Calculated properties

- Ga2AlAsTe3 (No. 8): r²SCAN calculated lowest direct bandgap 0.40 eV
- Ag2InGaTe2Se2 (C2): HSE calculated lowest direct bandgap 1.14 eV
- RaSrTi2O6 (No. 123): r²SCANh calculated lowest direct bandgap 3.14 eV, calculated fundamental gap including spin–orbit effects 2.98 eV, D_calc 6.72 g/cc, ΔE vs. competing phases 18 meV per atom
- AlSbSe3 (No. 36): HSE06+D3 calculated lowest direct bandgap 2.04 eV, D_calc 4.91 g/cc, ΔE vs. competing phases 59 meV per atom
- BaNb4O10 (P1): HSE calculated lowest direct bandgap 0.67 eV
- Bi2MgSnO6 (R3): HSEsol calculated lowest direct bandgap 4.49 eV, calculated fundamental gap including spin–orbit effects 3.85 eV, D_calc 8.38 g/cc, ΔE vs. competing phases 34 meV per atom
- Cd5OS4 (No. 82): HSE calculated lowest direct bandgap 1.75 eV
- ScAlCO (R-3m): r²SCAN calculated lowest direct bandgap 1.46 eV
- Ba2PrInSe5 (No. 36): HSE (remark: 4f levels left out) calculated lowest direct bandgap 1.90 eV
- CuCrSbO6 (No. 102): r²SCANh calculated lowest direct bandgap 1.31 eV, D_calc 6.10 g/cc, ΔE vs. competing phases 84 meV per atom
- lanthanum orthoantimonate (No. 60): HSE calculated lowest direct bandgap 5.01 eV, calculated fundamental gap including spin–orbit effects 4.99 eV, D_calc 5.98 g/cc, ΔE vs. competing phases -57 meV per atom
- lithium calcium silicate (No. 121): r²SCANh calculated lowest direct bandgap 7.67 eV, D_calc 2.99 g/cc, ΔE vs. competing phases -19 meV per atom